{"compound": "tetragonal ZnAl2S4(100) surface", "space_group": "I-4", "method": "r2SCAN meta-GGA", "surface energy [J/m2]": 0.69}
{"compound": "CuIn2GeO6", "space_group": "P21", "method": "r2SCAN meta-GGA", "remark": "the magnetic order is undecided", "largest atomic moment [μB]": 0.66, "magnetisation [T]": 0.03, "lead of parallel spins over the best other order [meV per magnetic atom]": -8}